{"formula": "Al(CH3)Cl* on Al-terminated Ni2Al3(10-11)", "xc": "rev-vdW-DF2", "shortest bond from adsorbate Al to surface Al [Å]": 2.56, "shortest Cl-Al distance (adsorbate Cl, surface Al) [Å]": 2.37, "Al–C bond length in the adsorbate [Å]": 1.97, "C–H bond length in the adsorbate [Å]": 1.10, "Al–Cl bond length in the adsorbate [Å]": 2.39}
{"formula": "Al(N(CH3)2)(CH3)2 on Al-terminated D0_23 ZrAl3(110)", "xc": "rev-vdW-DF2", "remark": "some starts fell apart, so it may be short-lived", "shortest bond from adsorbate Al to surface Al [Å]": 2.60, "shortest Al-Zr distance (adsorbate Al, surface Zr) [Å]": 3.06, "shortest C-Al distance (adsorbate C, surface Al) [Å]": 2.21, "shortest N-Al distance (adsorbate N, surface Al) [Å]": 1.99, "length of the longest Al-C bond within the adsorbed species [Å]": 2.21, "Al–N bond length in the adsorbate [Å]": 2.00}
{"formula": "AlH(CH3)2/Al-terminated θ-CuAl2(001) with 2.2 hfac nm⁻² preadsorbed", "case": "1.83 nm² cell, hfac: hexafluoroacetylacetonate", "xc": "rev-vdW-DF2", "remark": "the layer rearranges into a lower form than its reference; the search may have missed a lower arrangement of the layer", "shortest bond from adsorbate Al to surface Al [Å]": 2.64, "shortest C-Al distance (adsorbate C, surface Al) [Å]": 2.22, "shortest H-Al distance (adsorbate H, surface Al) [Å]": 1.71, "length of the longest Al-C bond within the adsorbed species [Å]": 2.07, "Al–H bond length in the adsorbate [Å]": 1.75}